{"compound": "gas-phase dissociative ionization e⁻ + SnH2Et2 → SnH2Et + C2H5⁺ + 2 e⁻", "method": "CCSD(T)//ωB97X-D3(BJ)", "remark": "not checked against measurements", "thermodynamic energy threshold E_thr at 0 K [eV]": 10.88}
{"compound": "zinc-blende GaP", "space_group": "F-43m", "system": "O on P's site next to Zn on Ga's site, net spin 0 μB at charge 0 and 1 μB at charge -1", "method": "HISS", "remark": "one charge is never the lowest (negative U); one vibration describes it poorly; from an extrapolated curve; such values missed their lab check", "Huang–Rhys factor S for relaxation in charge state -1 from the geometry of charge state 0": 13}
{"compound": "reaction of adsorbed RhCl(PF₃)₂ with adsorbed BH₂ to form adsorbed Rh(PF₃)₂ and BH₂Cl on Rh(211)", "method": "harmonic transition-state theory on r2SCAN+rVV10//rev-vdW-DF2", "remark": "the same calculation in rev-vdW-DF2 missed its lab check on barriers; a bond is so stretched that an adsorbate may be little more than its pieces; the barrier may be far too high, as the path may not begin at the reactant's lowest pose; the path may not begin at the reactant's pose; only an estimate, as no saddle converged; the slab's lower magnetic state isn't used; further bonds break past the saddle", "log10 k_fwd (s⁻¹ per site, unit coverages) at 200 °C": 2.9, "log10 k_fwd (s⁻¹ per site, unit coverages) at 300 °C": 4.5, "log10 k_fwd (s⁻¹ per site, unit coverages) at 400 °C": 5.6}
{"compound": "dissociation of adsorbed CO into C* and O* on Ir(211)", "method": "RPBE//rev-vdW-DF2", "ETS − EIS, with the adsorbed reactant as initial state [eV]": 2.54, "apparent activation barrier, referenced to the gas-phase reactant [eV]": 0.39}